Calculated properties

monoclinic Mo3O12Y2 in C2/c by r2SCAN+U -> density 4.80 g/cm³, energy above competing phases -17 meV/atom; vs observed: Mo3O12Y2 (tetragonal, P-421m): density = 4.79 g/cm³
cubic Fe64SbSi63 in Pm-3m, without spin polarization by DFT-r2SCAN -> density 6.94 g/cm³, cohesive energy 4.89 eV/atom, states at Fermi level 0.22 per eV per atom
tetragonal AsErOZn in P4/nmm by DFT-HSE06 -> density 7.93 g/cm³, energy above competing phases -3 meV/atom
orthorhombic Ba3Lu2O6 in Cmce by DFT-r2SCAN -> density 7.20 g/cm³, energy above competing phases 16 meV/atom, cohesive energy 6.16 eV/atom